## NdGaSb2 [I-42d]
Boltzmann equation in r2SCAN+rVV10 results
remark: without scattering by electrons; metallic, and in good metals electrons carry most of the heat; the lattice part leaves out scattering by electrons, so may be too high
ratio of the best direction's lattice thermal conductivity to the worst's at 300 K by the Boltzmann equation in r2SCAN: 2.84
lattice thermal conductivity in its worst direction at 300 K by the Boltzmann equation in r2SCAN: 1.66 W/(m K)
mean lattice thermal conductivity in r2SCAN with dispersion forces at 300 K: 3.7 W/(m K)